{"compound": "rock-salt CsCl", "system": "neutral Cl vacancy defect, Cs-rich limit, 32-atom supercell", "method": "PBEsol", "formation energy [eV]": 0.32}
{"compound": "Hf4SeS7", "space_group": "P3m1", "method": "LAK", "remark": "doubtful: it includes the strain energy of another functional's geometry", "formation energy [eV/atom]": -1.79}